DFT results

Formula & Method & Remark & Standard deviation of the transition level ε(+2/0) over sites at the valence band maximum [eV] & Standard deviation of the (+2/0) charge transition level above the VBM, across sites at the top of the valence band [eV] \\
\hline
self-trapped holes (a peroxide at charge +2) in amorphous InGaZnO4 & DD-PBE0 & a learned potential made the glass; not checked against measurements, and a related check on crystals missed & 0.17 & 0.17 \\
peroxide state of self-trapped holes (charge +2) in amorphous Ga-Zn oxide with cation ratio Ga:Zn = 1:5 & HISS & a learned potential made the glass; not checked against measurements, and a related check on crystals missed & 0.13 & 0.13 \\
hole-induced peroxide defect (self-trapped holes, net charge +2) in amorphous In-Ga-Zn oxide of atomic ratio In:Ga:Zn = 1:3:6 & DFT-HSE06 & a learned potential made the glass; not checked against measurements, and a related check on crystals missed & 0.22 & 0.27 \\
hole-induced peroxide defect (self-trapped holes, net charge +2) in amorphous In-Ga-Zn oxide of atomic ratio In:Ga:Zn = 2:3:1 & DFT-HSE06 & a learned potential made the glass; not checked against measurements, and a related check on crystals missed & 0.21 & 0.23 \\
self-trapped holes (a peroxide at charge +2) in amorphous In-Ga-Zn oxide (In:Ga:Zn = 3:2:1) & DFT-r2SCAN & a learned potential made the glass; not checked against measurements, and a related check on crystals missed & 0.15 & 0.16 \\
hole-induced peroxide defect (self-trapped holes, net charge +2) in amorphous In-Ga-Zn oxide of atomic ratio In:Ga:Zn = 2:1:2 & DFT-HSE06 & a learned potential made the glass; not checked against measurements, and a related check on crystals missed & 0.27 & 0.29 \\
peroxide state of self-trapped holes (charge +2) in amorphous In-Ga oxide with cation ratio In:Ga = 3:1 & HISS & a learned potential made the glass; not checked against measurements, and a related check on crystals missed & 0.13 & 0.11 \\
hole-induced peroxide defect (self-trapped holes, net charge +2) in amorphous In-Ga-Zn oxide of atomic ratio In:Ga:Zn = 5:1:3 & DD-PBE0 & a learned potential made the glass; not checked against measurements, and a related check on crystals missed & 0.13 & 0.16 \\